We ran DFT (r2SCAN) on the Rh₂CeP₂(001) surface (P4/nmm, tetragonal) (terminated by a half layer of P over 2 Rh) and found that its workfunction is 4.73 eV.